Calculated properties

Compound & Symmetry & Case & Functional & Remark & Result \\
\hline
a-HfO$_{2}$ (6.7 F/nm²) & - & Cl atom (bonded to Si, and to Hf of the surface) of intact adsorbed SiCl4, at a coverage of 0.84/nm² & r2SCAN+rVV10 & one small patch, and a learned potential made the glass; the surface is metastable, as it has a lower form; at best metastable, as a reacted form is lower & bond length Cl-Si 2.06 Å; bond length Cl-Hf (to the surface) 3.03 Å; height above the adsorbate-free surface's top heavy atom -1.1 Å \\
Ru(Me-amd)2(CO)2 adsorbed on Al-terminated RuAl(100) precovered with 14.9 Al per nm² & - & 1.61 nm² cell, Me-amd: N,N'-dimethylacetamidinate & rev-vdW-DF2 & the surface itself rearranges; the layer is metastable & net Bader charge on the adsorbate -3.27 e; work function change on adsorption -0.72 eV; highest harmonic wavenumber of the adsorbate 3050 cm-1 \\
amorphous 2:3:1 indium-gallium-zinc oxide & - & O atom (bonded to 1 In and 2 Ga at 1.87 to 2.29 Å), defect-free, melt-quenched sample 5 & r2SCAN with semicore states & such values missed their lab check; a learned potential made the glass & quadrupole coupling C_Q of ¹⁷O 5.70 MHz \\
zincblende BN & - & antisite N on the B sublattice (NB), charge -1, spin 1/2, about Cs symmetry, nucleus: N with 2 N at 1.43 Å, part of the defect, 1.9 Å from the atom with the most spin & r2SCAN on HSE06 geometries & - & quadrupole coupling eQVzz/h of ¹⁴N -8.65 MHz; net spin on the atom (in its Voronoi cell) 0.406 electrons \\
polar orthorhombic (Pca21) Hf$_{0.25}$Zr$_{0.75}$O$_{2}$ with Ba on 3.12% of the cation sites and compensating vacancies on 1.56% of the O sites & - & zero pressure, one Zr$_{24}$Hf$_{7}$BaO$_{63}$ SQS & GGA-PBEsol & not checked against measurements & calculated band gap (counting any defect levels) 3.72 eV \\
the reaction Ir(acac)3(g) + 18 HCOOH(g) → Ir(s) + 33 CO(g) + 39/2 H2(g) + 9 H2O(g) & - & acac: acetylacetonate & RPBE//rev-vdW-DF2 & this method missed its lab check, putting depositions too far uphill & electronic reaction energy 31.04 eV; reaction free energy with each gas at 1 bar (200 °C) -3.88 eV; reaction free energy with each gas at 1 bar (300 °C) -9.91 eV; reaction free energy with each gas at 1 bar (400 °C) -15.95 eV \\
3C-SiC & - & Rh at the Si position (RhSi), 3C polytype, charge 0, spin 1/2, about C3v symmetry, nucleus: C with 4 Si at 1.89 Å, 5.68 Å from the atom with the most spin & r2SCAN on HSE06 geometries & in a test radical the isotropic part was over 25% off the all-electron value & isotropic ¹³C hyperfine coupling a 9.05 MHz; axial ¹³C hyperfine coupling b (A∥ = a + 2b) 0.07 MHz \\
the gas-phase protolysis MoI4 + (CH3)2NNH2 → Mo(CH3N(CH3)NH)I3 + HI & - & - & ωB97M-V//ωB97X-D3(BJ) & this method missed its lab check on activation energies & activation enthalpy at 298 K (from separated reactants, triplet path) -5.1 kJ/mol \\
reaction Al(Me-amd)(CH3)* → Al(CH3)* + Me-amd* on Al/Cu-terminated η2-CuAl(001) (axes b < c < a) & - & Me-amd: N,N'-dimethylacetamidinate & harmonic transition-state theory on rev-vdW-DF2 & this method missed its lab check on barriers; the saddle has no imaginary mode on a rigid slab & log10 of the forward rate constant in s⁻¹ (200 °C) 2.6; log10 of the forward rate constant in s⁻¹ (300 °C) 4.6; log10 of the forward rate constant in s⁻¹ (400 °C) 6.0; log10 of the backward rate constant in s⁻¹ (300 °C, per site at unit coverages) 7.2 \\
the second intermediate in the aqueous cleavage of the Si-O bond of Si(OSiH3)3-OSiH3 (a cluster model of SiO2) by HF with HCl & - & 3 further explicit waters, etchant at 1 mol/L, its parts already together, associative path; at this point: adduct & B3LYP-D4/C-PCM & - & Si-O distance (bond to the leaving group) 2.016 Å; Si-F distance (new bond) 1.690 Å; angle between the new bond and the bond to the leaving group 177 degrees \\
IrO$_{2}$ & P4$_{2}$/mnm & interstitial Ar ($\mathrm{Ar_{i}}$) diffusion, highest saddle point on the [001] migration path, Ar adjacent to 8 O and 4 Ir & r²SCAN & - & vibrational energy ħω of Ar in the fixed host (lower of two modes across the path) 48 meV; vibrational energy ħω of Ar in the fixed host (higher of two modes across the path) 48 meV \\
CF$_{3}$CCHC(CF$_{2}$)O* → CF$_{2}$CCHC(CF$_{2}$)O* + F* step on the (101) face of Al/Cu-terminated θ-CuAl$_{2}$ & - & - & rev-vdW-DF2 & not checked against measurements & reaction energy (each species adsorbed separately) -1.23 eV \\
a free-standing (101) film of 6 cation layers cut from rutile (P42/mnm) GeO2 & - & in-plane lattice relaxed, with areas as cut, bare & r2SCAN+rVV10 & the same calculation in HSE06 missed its lab check; the k-mesh can miss a band edge & ionisation energy (from the bulk band edge, mean of both faces) 7.98 eV \\
the reaction N2H4* → NH2NH* + H* on Mo(321) precovered with 2.7 CH2CHCH2 per nm² & - & 1.11 nm² cell & optB88-vdW//rev-vdW-DF2 & not checked against measurements; the layer rearranges into a higher form than its reference, and a lower one may exist & reaction energy (each species adsorbed separately) -0.94 eV \\
the gas-phase protolysis InF3 + CH3C(O)OH → In(CH3C(O)O)F2 + HF & - & - & PBE0-D3(BJ)//ωB97X-D3(BJ) & - & reaction enthalpy at 298 K -68.8 kJ/mol \\
the reaction Ti(CH3)2Cp2(g) + 4 SiH2I2(g) → TiSi(s) + SiI4(g) + 6 C2H4(g) + 2 SiI2(g) & - & - & RPBE//rev-vdW-DF2 & this method missed its lab check, putting depositions too far uphill & electronic reaction energy 2.26 eV; reaction free energy with each gas at 1 bar (200 °C) -0.53 eV; reaction free energy with each gas at 1 bar (300 °C) -1.16 eV; reaction free energy with each gas at 1 bar (400 °C) -1.78 eV \\
rutile TiO$_{2}$–HfO$_{2}$ with (101) superlattice ordering & - & 1/3 periodicity in cation planes, stress-free cell of Pc symmetry, with a, b and c following the ideal rutile axes & GGA-PBEsol & not checked against measurements & lattice constant a 4.778 Å; lattice constant b 4.784 Å; lattice constant c 3.149 Å; volume per formula unit 35.98 Å³; largest deviation of a cell angle from 90° 0.3 degrees \\
hydroxylated α-Al2O3(0001), with 15.3 bridging OH per nm² & - & surface O atom (bonded to H and 2 Al, and to Cr of the adsorbate; donating 2 H bonds to O; 0.2 Å above the adsorbate-free surface's top heavy atom) beside the adsorbed product of the step Cr(CO)6 → Cr(CO)5* + CO, coverage 0.73 per nm² & r2SCAN+rVV10 & the product may have lower forms & bond length O-H 0.98 Å; shortest bond length O-Al 1.88 Å; longest bond length O-Al 2.09 Å; bond length O-Cr (to the adsorbate) 2.30 Å; shortest hydrogen-bond length from H to its acceptor (donated to O) 2.07 Å \\
W diffusion along the coincidence interface of Cu(111) with β-Si$_{3}$N$_{4}$(0001) & - & lattices matched 9:1 by surface cells, in-plane rotation 0°, Si$_{3}$N$_{4}$ lattice strained to fit by -0.3% and -0.3% & GGA-PBEsol & the same calculation in r2SCAN missed its lab check; an idealized interface & activation energy including any defect formation (along [-101]) 2.06 eV; activation energy including any defect formation (along [1-21]) 2.06 eV \\
gaseous ScEt2(NH2) & - & name: amidodiethylscandium & CCSD(T)//ωB97X-D3(BJ) & not checked against measurements & vertical ionization energy 8.03 eV; adiabatic ionization energy 7.32 eV; adiabatic electron affinity (the anion is rearranged) 0.36 eV; anion vertical detachment energy (the anion is rearranged) 0.72 eV \\
surface reaction cyclo[CH(CH$_{2}$CH$_{3}$)CH$_{2}$CH$_{2}$CH$_{2}$CH$_{2}$]* → cyclo[C(CH$_{2}$CH$_{3}$)CH$_{2}$CH$_{2}$CH$_{2}$CH$_{2}$]* + H* over the Al-terminated (100) plane of NiAl & - & - & r2SCAN+rVV10//rev-vdW-DF2 & the same calculation in rev-vdW-DF2 missed its lab check; further bonds break past the saddle & activation barrier from the adsorbed reactant 1.22 eV; energy of the transition state relative to the gas-phase reactant 0.69 eV \\
Ti$_{54}$N$_{36}$O$_{10}$ in the amorphous state & - & rapidly cooled from the liquid state & GGA-PBEsol & one sample is partly crystalline; a learned potential made the glass & typical distance from O to the nearest O 2.71 Å; typical distance from O to the nearest N 2.68 Å; typical distance from O to the nearest Ti 1.95 Å; typical distance from N to the nearest N 2.74 Å; typical distance from N to the nearest Ti 1.99 Å; typical distance from Ti to the nearest Ti 2.72 Å \\
aqueous-phase Ga–N bond scission by HF + H$_{3}$O⁺ in the GaN model cluster Ga(NH$_{2}$)$_{2}$(NH$_{3}$)-NHGa(NH$_{2}$)$_{2}$(NH$_{3}$) & - & 3 additional explicit water molecules, 1 M preassociated etchant, incoming ligand binds to the metal first & r2SCAN-D4/SMD//B3LYP-D4 & this method missed its lab check; the change with temperature is unreliable; the metal has fewer neighbors than in many solids, so may react far more easily than its film; the metal may hold too few waters; ωB97M-V's barriers on metals are below measured ones; forms with a further bridge, which can be much lower, were left out & log10 of the Eyring rate per bond in s⁻¹ (80 °C, 1 mol/L of preassociated etchant) 2.8 \\
one P atom on free-standing monolayer h-BN with a four-atom hole (one N and its three neighbours) & - & at its deepest site & r2SCAN+rVV10 & bonds of the sheet break open & size of the largest atomic moment that opposes the main one (in its PAW sphere) 0.46 μB; size of the largest atomic moment (in its PAW sphere) 0.55 μB \\
the gas-phase ligand exchange Zr(CH3)2F2 + Al(CH3)3 → Zr(CH3)3F + Al(CH3)2F & - & - & collision-limit rate theory on ωB97M-V//ωB97X-D3(BJ) & not checked against measurements; no saddle was found, and the real rate may be far lower & log10 of an upper bound on the reaction probability per collision (100 °C, high-pressure limit) -4.3; log10 of an upper bound on the reaction probability per collision (200 °C, high-pressure limit) -3.3; log10 of an upper bound on the reaction probability per collision (300 °C, high-pressure limit) -2.6; log10 of an upper bound on the reaction probability per collision (400 °C, high-pressure limit) -2.2 \\
amorphous In-Ga mixed oxide with a molar In-to-Ga ratio of 1:5 & - & O atom (bonded to 1 In and 2 Ga; 2.77 Å from the defect) at an O vacancy holding one H (charge -1; as H on metal; the missing O was bonded to 3 Ga; nearest metals Ga at 1.8 Å, Ga at 1.8 Å, Ga at 2.6 Å, Ga at 3.4 Å and Ga at 3.5 Å) & HSE06 on r2SCAN geometries & such values missed their lab check; a learned potential made the glass; metals trap two of the electrons, and in HSE06 such forms are almost never as stable as charge +1; includes a lasting rearrangement of the glass & quadrupole coupling C_Q of ¹⁷O -3.43 MHz \\
a shorted capacitor of wurtzite AlN (0001) between Al(111) electrodes & - & 12 cation planes thick, fcc Al strained to fit the film, abrupt single-domain model & LDA on r2SCAN+rVV10 geometries & the same calculation in r2SCAN+rVV10 missed its lab check; an electrode reconstructed; includes any change in the interface's bonding & change in the electron barrier on polarization switching (pointing away from the electrode minus toward it) -0.08 eV \\
amorphous Ga-Zn oxide (Ga:Zn = 1:2) & - & Zn atom (bonded to 3 O; to 4 O without the defect; 2.49 Å from the defect) at an O vacancy (charge +2; the missing O was bonded to 1 Ga and 3 Zn; nearest metals Zn at 2.5 Å, Zn at 2.7 Å, Zn at 2.8 Å, Zn at 2.9 Å and Ga at 3.0 Å) & LAK on r2SCAN geometries & such values missed their lab check; a learned potential made the glass; includes a lasting rearrangement of the glass & quadrupole coupling C_Q of ⁶⁷Zn 59.5 MHz \\
Ni$_{2}$Si & Pnma & dissolved Ta, Δμ$_{i}$ ≤ 0 and vacancy E$_{f}$ ≥ 0 as the only bounds on the rich limits, no limits from other compounds & PBEsol on r2SCAN geometries & not checked against measurements; the whole cell distorts, so it may depend on the cell's size; this route is in doubt & equilibrium activation energy of diffusion as an interstitial, from its most stable site (Ni-rich) 5.76 eV; equilibrium activation energy of diffusion as an interstitial, from its most stable site (Si-rich) 5.34 eV \\
BPSG with an atomic ratio B:P:Si = 3:2:14 (modeled as Si$_{28}$B$_{6}$P$_{4}$O$_{75}$) & - & reaction B-O + H2S → B-SH + H-O of one molecule with one B-O bond, single site picked for low TS energy, d(B–O) = 1.37 Å, attacked B coordination 3 O, leaving O coordination 1 B + 1 Si, ∠B–O–Si = 118° & rev-vdW-DF2 on r2SCAN+rVV10 geometries & the same calculation in r2SCAN+rVV10 missed its lab check on reaction energies; the glass is a bond-switching model; the attacked bond doesn't fully break & reaction energy (from the free gas and the empty glass, negative if favourable) 0.79 eV \\
the reaction Rh(EtCp)(cod)* → Rh(cyclo[CCH2CH2CHCHCH2CH2CH])(EtCp)* + H* on Rh(211) precovered with 7.9 O per nm² & - & 1.78 nm² cell, cod: 1,5-cyclooctadiene & harmonic transition-state theory on r2SCAN+rVV10//rev-vdW-DF2 & the same calculation in rev-vdW-DF2 missed its lab check on clean surfaces' barriers; the layer rearranges into a higher form than its reference, and a lower one may exist; the slab's lower magnetic state isn't used; may be too fast, as any rise to the separated fragments isn't counted & log10 of the forward rate constant in s⁻¹ (200 °C) 8.3; log10 of the forward rate constant in s⁻¹ (300 °C) 9.0; log10 of the forward rate constant in s⁻¹ (400 °C) 9.5; log10 of the reaction probability per collision from the gas (300 °C, if the layer doesn't block it) 0.0 \\
thermal ALD of ScSi on Sc/Si-terminated ScSi(010) (axes c < a < b) from ScCp2Cl, then Si2H6 & - & doses: 10 Pa for 2 s then 100 Pa for 10 s, with 5 s purges & a mean-field microkinetic model on r2SCAN+rVV10//rev-vdW-DF2 (worse than guessing on published processes) & this model missed its lab check; the model has no silicide that is richer in Si; the model has no sink for the precursor's carbon, so any that stays limits growth; no growth of ScSi, with solid SiC favoured; that may be false, as this functional puts deposition too far uphill & net Sc growth per cycle (200 °C) 0.00 atoms/nm²; net Sc growth per cycle (300 °C) 0.00 atoms/nm²; net Sc growth per cycle (400 °C) 0.00 atoms/nm² \\